Simulation summary

Within PBEsol, titanium dioxide (TiO₂) [P6₂22] (strained +3% in shear between [11̄00] and [112̄0]) is found to have an energy relative to the unstrained cell of 1.066 meV/atom and a shear stress of 0.584 GPa.
Cd₅HgS₃Te₃ [P3m1] (under biaxial strain of +1% in the (112̄0) plane) was studied in PBE, where its energy relative to the unstrained cell equals 0.906 meV/atom and its mean in-plane stress, positive in tension equals 0.599 GPa.